Computed values

- monoclinic hafnium oxide, substitutional Nb on the Hf site neighboring substitutional Al on the Hf site (Nb_Hf–Al_Hf), charge +1, spin 1/2, about C1 symmetry, nucleus: Hf with 7 O at 2.03 to 2.32 Å, 2.32 Å from the atom with the most spin: r2SCAN on HSE06 geometries (remark: a lower, rearranged state exists; the isotropic part lacks core polarization) A_iso(¹⁷⁷Hf) -13.9 MHz, ¹⁷⁷Hf anisotropic hyperfine parameter b (A∥ = a + 2b) -0.74 MHz